DFT results

[DD-PBE0 + transition-state theory with r2SCAN prefactors] H interstitial in an amorphous In-Ga mixed oxide (In:Ga = 1:2 by moles of metal), model 1 (180 atoms/cell) (remark: a learned potential made the glass; the activation energy is too high, to judge by measurements): log10 of the effective defect diffusivity in cm²/s at 100 °C, Fermi level at the conduction band minimum, including trapping at charge -1 = -22.4, log10 of the effective defect diffusivity in cm²/s at 200 °C, Fermi level at the conduction band minimum, including trapping at charge -1 = -18.0, log10 of the effective defect diffusivity in cm²/s at 300 °C, Fermi level at the conduction band minimum, including trapping at charge -1 = -15.0, log10 of the effective defect diffusivity in cm²/s at 400 °C, Fermi level at the conduction band minimum, including trapping at charge -1 = -13.0